Simulation summary

According to r²SCAN, substitutional W on an Ga site near the amorphous Al$_2$O$_3$/amorphous InGaZnO$_4$ interface (z = 0.6 Å into a-InGaZnO$_4$ (z = 0 at interface 2), bonding neighbors: 5 O) (remark: one site in one model; shallow levels aren't counted) has a q for E$_{VBM}$ ≤ E$_F$ ≤ E$_{CBM}$ in a-InGaZnO$_4$ of 3 e.
According to r²SCAN, missing O atom with Cl added, near the boundary of amorphous HfO$_2$ on amorphous InGaZnO$_4$ (in the amorphous HfO$_2$, 0.0 Å away from interface 1) (remark: one site in one model; shallow levels aren't counted; includes a wider rearrangement of the stack) has a q for E$_{VBM}$ ≤ E$_F$ ≤ E$_{CBM}$ in a-InGaZnO$_4$ of 1 e.